First-principles data

Crystal & Symmetry & Case & Theory & Remark & Result \\
\hline
NbWS2Se2 & P-6m2 & neutral Nb vacancy, 24-atom cell & DFT (PBEsol) & doubtful & mean density of states in a window of roughly ±0.4 eV centred on E$_F$ 0.238 states/eV per atom \\
WTa$_3$Si$_2$ & C2, monoclinic & - & r²SCAN+SOC & doubtful: the average over energy may be far from the value at the Fermi level itself, and can even change the other way & mean density of states in a window of roughly ±0.4 eV centred on E$_F$ 0.545 states/eV per atom \\
Rb2KVF6 & Fm-3m & O substituting for F, 8.33% O & DFT (PBEsol) & doubtful & mean density of states in a window of roughly ±0.4 eV centred on E$_F$ 0.264 states/eV per atom; spin polarization around the Fermi energy 99.48 % \\
FeMoP & Pnma, orthorhombic & - & DFT-LDA & - & mean density of states in a window of roughly ±0.4 eV centred on E$_F$ 0.811 states/eV per atom \\